Calculated properties

When BaPtTe (space group P6_3/mmc) is calculated with PET-OMAD-S (machine-learned potential), the bulk elastic modulus is 63 GPa.
We ran PET-MAD-S 1.6 (machine-learned potential) on YZrCu2Sn2 (space group P-6m2) and found that its bulk elastic modulus is 86 GPa.
When Ag2Ge2ScY (space group P3m1) is calculated with SevenNet-l3i5 (machine-learned potential), the bulk elastic modulus is 86 GPa.
We ran PET-OMat-S (machine-learned potential) on AlC2V (space group P3m1) and found that its bulk elastic modulus is 155 GPa.
We ran DFT (PBEsol) on HgPbO3 (space group R3c) and found that its bulk elastic modulus is 124 GPa.
When Cu3Au-type Ir3V is calculated with DFT (PBEsol), the bulk elastic modulus is 357 GPa.
We ran PET-OMAD-S+D3(BJ) (machine-learned potential) on BaHfMgSe4 (space group P4/nbm) and found that its bulk elastic modulus is 28 GPa.
We ran hybrid DFT (HSE06) on Ta3CuZn2 (space group P4/mmm) and found that its bulk elastic modulus is 169 GPa.